Relaxed structures from a DFT study of SiH2(NEt2)2 adsorbed on a free monolayer of h-BN

They can include metastable forms and reference structures, such as a clean host or a free molecule. Learned potentials proposed many of the starting structures, and made any amorphous part.

A slab (B25C8H22N27Si), relaxed in r2SCAN+rVV10 with the first atom held:
83
Lattice="12.5026 0 0 -6.2513 10.8276 0 0 0 24" pbc="T T F"
B 0 1.444 5.028
N 1.25 0.723 5.02
N 11.251 0.722 5.024
B 2.5 1.444 5.05
B 10.001 1.444 5.042
N -0.001 2.888 5.049
N 10.001 2.888 5.041
B -1.251 3.61 5.046
B 8.751 3.61 5.038
N 8.751 5.054 5.023
B -2.501 5.776 5.028
B 7.502 5.776 5.029
N -2.501 7.219 5.021
N 5 7.219 5.027
N 7.501 7.219 5.013
B -3.751 7.942 5.019
B 3.75 7.94 5.049
B 6.251 7.941 5.011
N -3.752 9.385 5.015
N 3.751 9.384 5.047
N 6.251 9.385 5.001
B -5.001 10.106 5.012
B -2.502 10.106 5.048
B 5.001 10.106 5.019
N 3.75 0.722 5.061
N 6.25 0.723 5.075
N 8.751 0.722 5.059
B 5 1.444 5.073
B 7.5 1.444 5.065
N 2.5 2.888 5.068
N 5 2.888 5.075
N 7.501 2.888 5.052
B 1.25 3.61 5.064
B 3.75 3.61 5.075
B 6.251 3.61 5.063
N -1.251 5.053 5.051
N 1.249 5.053 5.075
N 3.75 5.054 5.074
N 6.251 5.054 5.054
B -0.001 5.776 5.066
B 2.5 5.775 5.075
B 5 5.776 5.053
N -0.001 7.219 5.07
N 2.5 7.219 5.073
B -1.252 7.941 5.053
B 1.249 7.941 5.075
N -1.251 9.384 5.062
N 1.25 9.384 5.076
B -0.001 10.106 5.074
B 2.499 10.106 5.063
H 5.39 8.687 7.628
H 12.176 0.047 7.7
H 6.372 7.236 7.68
H 9.127 3.515 7.797
H -2.846 5.919 7.798
H -3.286 8.155 7.752
H 7.619 4.445 7.873
H 1.347 0.385 8.152
C 5.884 7.986 8.312
C 8.534 4.193 8.415
C 0.333 0.27 8.542
H 4.081 6.815 8.543
C 9.337 5.449 8.732
H 0.016 1.226 8.966
Si -3.978 8.103 9.072
N 6.911 8.679 9.08
C 4.837 7.289 9.173
H 8.254 3.65 9.32
H -2.243 5.161 9.258
N 8.588 6.442 9.488
C 6.538 9.99 9.592
H 5.302 6.521 9.793
H 4.326 7.995 9.831
H -3.285 9.019 10.025
H 5.533 9.935 10.026
H -5.288 10.244 10.413
H 7.367 5.2 10.675
C 8.085 6.023 10.791
H 7.513 6.858 11.206
H 9.711 4.725 11.436
C 9.173 5.612 11.776
H -2.605 6.418 11.907
H 8.736 5.378 12.749

A slab (B25C8H22N27Si), relaxed in r2SCAN+rVV10 with the first atom held:
83
Lattice="12.5026 0 0 -6.2513 10.8276 0 0 0 24" pbc="T T F"
B 0 1.444 5.028
N 1.25 0.722 5.022
N 3.75 0.721 4.992
N 6.251 0.722 5.002
N 8.751 0.722 5.028
N 11.252 0.722 5.035
B 2.501 1.444 5.006
B 4.999 1.443 4.997
B 7.5 1.444 5.006
B 10.002 1.444 5.034
N -0.001 2.888 5.031
N 2.5 2.888 4.996
N 5 2.888 4.993
N 7.501 2.888 4.996
N 10.001 2.888 5.038
B -1.251 3.609 5.043
B 1.25 3.609 5.022
B 3.75 3.609 4.997
B 6.251 3.609 5
B 8.751 3.61 5.027
N 1.25 5.053 5.039
N 3.75 5.053 5.008
N 6.25 5.053 5.024
N 8.751 5.053 5.046
B 2.5 5.774 5.028
B 5 5.775 5.022
B 7.501 5.775 5.041
N 2.5 7.219 5.039
N 5 7.219 5.033
N 7.501 7.219 5.05
B -3.751 7.941 5.05
B -1.251 7.941 5.046
B 1.249 7.941 5.041
B 3.751 7.941 5.037
B 6.251 7.941 5.043
N -3.751 9.384 5.037
N -1.251 9.384 5.024
N 1.25 9.384 5.026
N 3.75 9.384 5.04
N 6.251 9.384 5.043
B -5.001 10.107 5.035
B -2.501 10.107 5.018
B -0.001 10.106 5.017
B 2.5 10.106 5.031
B 5.001 10.106 5.04
N -1.251 5.053 5.055
B -2.501 5.775 5.055
B 0 5.775 5.052
N -2.501 7.219 5.056
N 0 7.219 5.052
H 7.279 1.583 7.691
H 3.402 1.909 7.661
H 6.161 2.929 7.651
H 2.917 4.135 7.711
H 3.525 6.52 7.733
H 0.799 10.209 7.802
H 4.992 5.545 7.937
H -0.876 9.711 8.056
C 6.677 2.243 8.33
C 4.044 5.83 8.402
H 8.341 3.59 8.649
C 0.069 9.923 8.562
C 3.182 4.601 8.664
N 5.676 1.462 9.044
Si 4.035 1.954 9.009
H 0.425 9.002 9.031
H 2.234 4.916 9.122
C 7.595 3.05 9.239
H 4.269 6.374 9.322
N 3.844 3.59 9.477
C 6.135 0.199 9.601
H 7.018 3.776 9.813
H 3.366 0.978 9.918
H 8.129 2.407 9.942
H 7.079 0.358 10.138
H -0.844 10.698 10.348
C 4.223 3.986 10.828
H 4.932 4.824 10.796
H 4.774 3.152 11.274
H 2.517 5.234 11.35
C 3.043 4.352 11.719
H 2.328 3.527 11.767
H 3.384 4.572 12.732

The free adsorbate (C8H22N2Si), relaxed in r2SCAN+rVV10:
33
C8H22N2Si
Si -0.586 0.344 1.271
H 0.034 -0.018 2.569
H -1.865 1.093 1.362
C 2.772 0.924 -0.432
C 1.952 1.375 0.772
N 0.516 1.441 0.538
C 0.08 2.322 -0.538
C 0.508 3.772 -0.352
H 2.435 -0.05 -0.791
H 2.697 1.632 -1.259
H 3.827 0.845 -0.163
H 2.12 0.685 1.603
H 2.323 2.351 1.111
H 0.434 1.962 -1.515
H -1.012 2.276 -0.577
H 1.592 3.884 -0.399
H 0.17 4.151 0.614
H 0.08 4.395 -1.139
C 0.527 -2.836 -0.507
C -0.225 -2.36 0.731
N -1.011 -1.15 0.536
C -2.024 -1.205 -0.51
C -3.058 -2.304 -0.301
H 1.176 -2.049 -0.897
H -0.157 -3.132 -1.305
H 1.144 -3.703 -0.265
H -0.868 -3.173 1.092
H 0.49 -2.163 1.535
H -2.532 -0.237 -0.527
H -1.565 -1.324 -1.503
H -2.613 -3.298 -0.366
H -3.529 -2.206 0.678
H -3.833 -2.242 -1.067
